First-principles data

1. amorphous InGaZnO4, O atom (bonded to 2 Ga and 1 Zn; 3.29 Å from the defect) at an O vacancy holding one H (charge -1; as H on metal; the missing O was bonded to 1 Ga and 2 Zn; nearest metals Zn at 1.9 Å, Ga at 2.0 Å, Zn at 2.1 Å, Ga at 2.6 Å and Zn at 2.9 Å): r2SCAN (remark: not checked against measurements; a learned potential made the glass; metals trap two of the electrons, and in HSE06 such forms are almost never as stable as charge +1; includes a lasting rearrangement of the glass; without the cell's charged background, about 0.2 eV higher per unit of positive charge; with the core hole its sign may differ) O 1s binding energy shift in the initial-state approximation, relative to the O mean in the pristine film -0.04 eV, defect-induced initial-state shift in the O 1s binding energy of the same atom -0.14 eV
2. amorphous InGaZnO_x (In/Ga/Zn molar ratio 1/4/1), Ga atom (neighbours O at 1.82, 1.84 and 1.86 Å; nearest metal Ga at 2.94 Å; 1.88 Å from the defect) with the most spin in its sphere at an O vacancy (charge +1; the missing O was bonded to 1 In and 1 Ga; nearest metals Ga at 1.9 Å, In at 1.9 Å, Ga at 2.7 Å, Zn at 3.0 Å and Ga at 3.6 Å): LAK on r2SCAN geometries (remark: a learned potential made the glass; this form is never the stable one in HSE06) s-projected atomic spin population (PAW sphere) 0.068 electrons, p-orbital spin population in the atom's PAW sphere 0.090 electrons, local d spin magnetization in the PAW sphere 0.009 electrons
3. gaseous CoCp(CO), name: carbonyl(cyclopentadienyl)cobalt: ωB97M-V//ωB97X-D3(BJ) vertical ionisation energy (VIE) 7.47 eV
4. wurtzite AlN:Ge with 12.5% cation-site substitution and 4.17% of cation sites vacant for charge compensation, zero pressure, single Al₄₀Ge₆N₄₈ SQS realization, uniform (no nucleation or domain walls) switching through the layered hexagonal structure: r2SCAN+rVV10 (remark: not checked against measurements) polarization switching barrier 226.5 meV per formula unit, energy of the switched state relative to the initial state, with the dopant sites unchanged 9.8 meV per formula unit, c-axis spontaneous polarization, half the polarization change on switching 135.0 μC/cm²
5. gaseous SiMe3(NC4H8), name: trimethyl(pyrrolidino)silane: CCSD(T)//ωB97X-D3(BJ) (remark: not checked against measurements) vertical ionisation energy (VIE) 8.07 eV, adiabatic IE 7.38 eV
6. antipolar orthorhombic (Pbca) ZrO₂ where Ge occupies 3.12% of the cation sites and uncompensated vacancies occupy 1.56% of the O sites, fully relaxed Zr₃₁GeO₆₃ supercell, one special quasi-random structure: r2SCAN+rVV10 mean Bader charge on Ge atoms 1.36 e, mean Bader charge on Zr atoms 2.69 e, mean Bader charge on O atoms -1.34 e
7. gas-phase dissociative electron attachment e⁻ + ZnH(OiPr) → ZnH⁻ + OiPr: r2SCAN-D4//ωB97X-D3(BJ) (remark: not checked against measurements) thermodynamic energy threshold E_thr at 0 K 2.88 eV
8. Si dangling bond bonded to two Si atoms and one O atom near the SiO₂/strained Si₀.₇₅Ge₀.₂₅(001) interface, Si₀.₇₅Ge₀.₂₅ at the in-plane lattice constant of Si, 0.7 Å into the Si0.75Ge0.25 from interface 2, total charge 0, reaction: Si-H + HF → Si-F + H2: r2SCAN+rVV10 (remark: one path at one site in one model; an end point may not be fully relaxed; the products have a lower arrangement; not checked against measurements) activation energy of the reverse reaction 1.47 eV, ΔE = E_final − E_initial -0.24 eV
9. gaseous RuCl2(OH)⁻, quintet, anion of: dichloro(hydroxo)ruthenium: r2SCAN-D4//ωB97X-D3(BJ) E(triplet) − E(quintet) 0.29 eV
10. H interstitial near the amorphous SiO₂/amorphous InGaZnO₄ interface, 0.6 Å deep in amorphous SiO₂ measured from interface 2, site bonded to 1 O for charge +1 and to 1 In + 1 Zn for charge -1, Fermi level at the VBM of amorphous InGaZnO₄, H₂ molecules as reservoir: HSE06 (remark: one site in one model; includes a wider rearrangement of the stack; its depth differs with its charge; not checked against measurements) formation energy, charge state -1 4.07 eV
11. clean (0001) surface of ruthenium, tris(tert-butoxy)(hydroxy)silane adsorbed, surface cell area 1.01 nm²: r2SCAN+rVV10 (remark: crowded by its periodic images) molecular adsorption energy (negative if bound) -1.77 eV
12. amorphous HfO₂ with 6.7 OH/nm², reaction Hf(NEtMe)4 → HfC12H32N4(H)* (in which the surface's O-H bond parts, with what it took from the surface in brackets; Hf(NEtMe)4 = tetrakis(ethylmethylamido)hafnium) at a full inhibitor layer of bis(dimethylamino)dimethylsilane (bound by SiMe2(NMe2)2 + H* → SiC4H12N* + C2H7N; 1.7 per nm²), less one molecule per cell,, surface cell area 1.19 nm²: optB88-vdW//r2SCAN+rVV10 (remark: not checked against measurements; a product has no bond to the surface, and might desorb; one patch of a glass that a learned potential made) adsorbed-product state energy with respect to the isolated reactants -1.91 eV
13. clean Si(001)-2×1 at an in-plane strain of +3.0%, reaction PH3(g) → PH2* + H* (dissociative adsorption) at the two atoms of one dimer (bare Si and bare Si), 2.51 nm² supercell: transition-state theory on r2SCAN+rVV10 (remark: this method missed its lab check on barriers) log₁₀ of the first-order rate constant for reaction from the adsorbed state, in s⁻¹, at 400 °C 8.3, log₁₀ of the first-order rate constant for reaction from the adsorbed state, in s⁻¹, at 600 °C 9.3, log₁₀ of the first-order rate constant for reaction from the adsorbed state, in s⁻¹, at 800 °C 9.9, log₁₀ of the first-order rate constant for reaction from the adsorbed state, in s⁻¹, at 1000 °C 10.3
14. clean InP (110) facet, reaction CBr4(g) → CBr3* + Br* (dissociative adsorption; CBr3 goes to the P atom and Br to the In atom) at two top atoms that surface each other across a trough (bare In and bare P), 1.47 nm² supercell: HSE06-D3(BJ)//r2SCAN+rVV10 (remark: r2SCAN+rVV10 missed its lab check on barriers; other bonds change too) reverse reaction barrier 1.96 eV
15. beta-dimolybdenum nitride: HSE06 (remark: not checked against measurements; the lattice has imaginary phonons at 295 K in one or more functionals) ballistic conductance per unit area across the (001) plane 0.830 ×10¹⁵ S/m², ballistic conductance per unit area across the (100) plane 0.891 ×10¹⁵ S/m², ballistic conductance per unit area across the (110) plane 0.888 ×10¹⁵ S/m², ballistic conductance per unit area across the (101) plane 0.892 ×10¹⁵ S/m², ballistic conductance per unit area across the (111) plane 0.894 ×10¹⁵ S/m², orientation-averaged ballistic conductance per unit area 0.886 ×10¹⁵ S/m²
16. α-cristobalite SiO2(101) with 4.9 single silanols per nm², surface O atom (bonded to Si, and to Si of the adsorbate; 0.1 Å above the adsorbate-free surface's top heavy atom) beside the adsorbed product of the step O-Si(SiCl3)Cl2* + H2O → O-Si(SiCl3)Cl(OH)* + HCl (earlier: Si2Cl6 binds at O-H and loses Cl as HCl; SiCl3 = trichlorosilyl), coverage 0.61 per nm²: r2SCAN ΔSCF on r2SCAN+rVV10 geometries (remark: its lab check passed, but had no case like this; the product may have lower forms) O 1s binding energy (referenced to the vacuum level of the adsorbate-free surface, calibrated to one measured line) 538.08 eV, O 1s binding energy shift relative to the substrate peak 0.11 eV, initial-state part of BE(O 1s) − BE(substrate O 1s) 0.30 eV, final-state term of ΔEB(O 1s) relative to the substrate peak -0.19 eV